Calculated properties

RbScGeBr6 in P312
functional: LDA
remark: doubtful
me*: 4.14 m_e

RhPt5 intermetallic in C2/m, #12
functional: PET-MAD-S 1.6 (machine-learned potential)
remark: without LO-TO splitting
maximum zone-center phonon frequency (no LO-TO splitting): 196 cm⁻¹

ordered Sr0.75Ca0.25Br2 in I4/mmm, #139, uniaxial [001] strain of -1.5%
functional: GGA-PBEsol
mean atomic volume: 31 Å³ per atom

fcc lead
functional: GGA-PBEsol
bulk modulus: 48 GPa
experiment: bulk modulus = 44 GPa (approximate value)

Cd2SiS4 in I-42m
functional: OFR2
mean atomic volume: 24 Å³ per atom

ordered AlP0.25As0.75 in Amm2, #38
functional: LDA
theoretical Eg^dir: 1.407 eV

Mg2Pb3S5 in R-3m
functional: r²SCAN
minimum optical phonon frequency ω_min at the Γ point (imaginary modes negative): 37.06 cm⁻¹

ZrAl3-type Pd3In in I4/mmm, +1% biaxial strain in the (100) plane
functional: HSE
remark: without LO-TO splitting
maximum zone-center phonon frequency (no LO-TO splitting): 196 cm⁻¹

sodium disulfide in C2/m, #12
functional: HSE
theoretical Eg^dir: 2.551 eV

MgSb4O8 in P-1, #2, fixed MgBi4O8 cell
functional: OFR2
theoretical Eg^dir: 1.820 eV

In2SbN in P-4m2, #115
functional: TASK
DOS within ~0.4 eV of EF: 0.418 states/eV per atom

K2AgSb (potassium silver antimonide) in Cmcm, #63, uniaxial [100] strain of -0.75%
functional: r²SCAN
remark: without LO-TO splitting
maximum zone-center phonon frequency (no LO-TO splitting): 191 cm⁻¹

lead hafnate in R3c, #161
functional: r²SCAN
formation enthalpy: -2.8 eV atom⁻¹

Ba2LaTaS6 (barium lanthanum tantalum sulfide) in R-3, #148
functional: r²SCAN
static dielectric constant ε0: 62

ScWO4 in Cmmm
functional: GGA-PBEsol
isotropic shear modulus μ (Hill approximation): 88.59 GPa
polycrystalline Young's modulus (Hill): 233.6 GPa
Hill-averaged Poisson ratio: 0.318
polycrystalline P-wave velocity: 6.866 km s⁻¹
polycrystalline shear wave velocity: 3.545 km s⁻¹
Debye temperature from elastic constants: 523.6 K

InAu2AsS4 in P1, on the lattice of InAu2AsSe4
functional: r²SCAN
static dielectric constant ε0: 10